Computed values

monoclinic Mo3Ag2 (space group C2/m) / DFT-PBEsol (remark: without LO-TO splitting) / top optical phonon 211 cm-1
hexagonal HfZrN2 (space group P-6m2) / PET-MAD-S 1.6 (machine-learned potential) (remark: without LO-TO splitting) / top optical phonon 646 cm-1
rhombohedral Al2NP (space group R-3m) / DFT-PBEsol (remark: without LO-TO splitting) / top optical phonon 483 cm-1
orthorhombic AgCu2Sn (space group Pmn21) / DFT-PBEsol (remark: without LO-TO splitting) / top optical phonon 196 cm-1
tetragonal SnSi2Ge3 (space group I-4m2) / DFT-PBE (remark: without LO-TO splitting) / top optical phonon 377 cm-1
tetragonal Ti2AgCu (space group P4mm) / EAM (force field) (remark: doubtful: it relaxed to a cell whose proportions differ from the given one's by over 8%; without LO-TO splitting) / top optical phonon 264 cm-1
VW2Si6 (space group C2/m) / DFT-PBEsol (remark: without LO-TO splitting) / top optical phonon 434 cm-1
orthorhombic MnFe3 (space group Cmmm) / DFT-PBE (remark: without LO-TO splitting) / top optical phonon 317 cm-1
FeBiI (space group Pmn21) / PET-OMat-S (machine-learned potential) (remark: without LO-TO splitting) / top optical phonon 205 cm-1
Cu2ClBr (space group Pmc21) / SevenNet-0 (machine-learned potential) (remark: without LO-TO splitting) / top optical phonon 239 cm-1
monoclinic In3Ga5Se8 (space group Cm) / PET-OMAD-S+D3(BJ) (machine-learned potential) (remark: without LO-TO splitting) / top optical phonon 290 cm-1
monoclinic In4AlAs5 (space group Cm) / DFT-PBE (remark: without LO-TO splitting) / top optical phonon 324 cm-1